At the r2SCAN+rVV10 level, BaAgAsS3 (C2/m) shows a first-order pressure coefficient of the electronic gap of -85.1 meV/GPa, a calculated derivative of the band gap with respect to ln V of 3.30 eV, a calculated aV (lowest direct gap) of 3.74 eV and a bulk modulus B of 38.8 GPa.
According to r2SCAN+rVV10, C8H12FeKN8 (C2/c) has a first-order pressure coefficient of the electronic gap of -49.6 meV/GPa, a calculated derivative of the band gap with respect to ln V of 0.67 eV, a calculated aV (lowest direct gap) of 0.67 eV and a bulk modulus B of 13.5 GPa.
At the r2SCAN level, Sr2ScTaS6 (P21/c) shows a first-order pressure coefficient of the electronic gap of -13.7 meV/GPa, a calculated derivative of the band gap with respect to ln V of 1.04 eV, a calculated aV (lowest direct gap) of 0.91 eV and a bulk modulus B of 75.3 GPa.
According to r2SCAN+rVV10, BiGaO3 (R-3) has a first-order pressure coefficient of the electronic gap of -68.8 meV/GPa, a calculated derivative of the band gap with respect to ln V of 1.85 eV, a calculated aV (lowest direct gap) of 1.50 eV and a bulk modulus B of 26.8 GPa.
According to r2SCAN, Hg2P2O7·2H2O (P-1) has a first-order pressure coefficient of the electronic gap of -18.3 meV/GPa, a calculated derivative of the band gap with respect to ln V of 0.71 eV, a calculated aV (lowest direct gap) of 1.25 eV and a bulk modulus B of 38.7 GPa.
According to r2SCAN+rVV10, Hg3BeTe4 (I-42m) has a first-order pressure coefficient of the electronic gap of 70.2 meV/GPa, a calculated derivative of the band gap with respect to ln V of -3.33 eV, a calculated aV (lowest direct gap) of -3.33 eV and a bulk modulus B of 47.4 GPa.
At the r2SCAN+U level, Cu3MgMn4O12 (Im-3) shows a first-order pressure coefficient of the electronic gap of 12.5 meV/GPa, a calculated derivative of the band gap with respect to ln V of -2.81 eV, a calculated aV (lowest direct gap) of -4.63 eV, a normalized volume derivative of the magnetic moment, (V/M)(dM/dV) of 0.88 and a bulk modulus B of 225 GPa.
According to r2SCAN+rVV10, Cs4K2SbAs (P-6m2) has a first-order pressure coefficient of the electronic gap of 85.2 meV/GPa, a calculated derivative of the band gap with respect to ln V of -1.08 eV, a calculated aV (lowest direct gap) of -1.62 eV and a bulk modulus B of 12.6 GPa.
At the r2SCAN+rVV10 level, Zn(IO3)(OH) (Cc) shows a first-order pressure coefficient of the electronic gap of -31.6 meV/GPa, a calculated derivative of the band gap with respect to ln V of 0.98 eV, a calculated aV (lowest direct gap) of 1.45 eV and a bulk modulus B of 31.0 GPa.
At the r2SCAN level, AgZnF3 (R-3) shows a first-order pressure coefficient of the electronic gap of -15.0 meV/GPa, a calculated derivative of the band gap with respect to ln V of 1.22 eV, a calculated aV (lowest direct gap) of 1.22 eV and a bulk modulus B of 80.9 GPa.
According to r2SCAN, Rb2SnO2 (P212121) has a first-order pressure coefficient of the electronic gap of 58.3 meV/GPa, a calculated derivative of the band gap with respect to ln V of -1.14 eV, a calculated aV (lowest direct gap) of -1.14 eV and a bulk modulus B of 19.5 GPa.
At the r2SCAN level, ZnSc2S4 (Pnma) shows a first-order pressure coefficient of the electronic gap of -18.4 meV/GPa, a calculated derivative of the band gap with respect to ln V of 1.43 eV, a calculated aV (lowest direct gap) of 1.43 eV and a bulk modulus B of 77.8 GPa.